Computed values

1. bare Ir(111) surface, surface Ir atom (bonded to H and 9 Ir; level with the adsorbate-free surface's top heavy atom) beside reacted HCHO (split into CHO (on Ir) and H (on Ir)), coverage 0.98 per nm²: PBEsol ΔSCF on r²SCAN+rVV10 geometries (remark: other products may be lower) binding energy Eb of the iridium 4f7/2 level with respect to the Fermi energy after calibration to one experimental line 60.52 eV, Ir 4f7/2 core-level shift with respect to the substrate line -0.29 eV